Computed values

Formula	Symmetry	System	Functional	Result
USb2O6	C2/m	-	r²SCAN+D3(BJ)	mean distance from Sb to its 4 nearest neighbours 2.085 Å
USbAsO6	Cm	superlattice with 1/1 periodicity	r²SCAN+D3(BJ)	mean distance from Sb to its 4 nearest neighbours 2.087 Å; mean distance from As to its 4 nearest neighbours 1.943 Å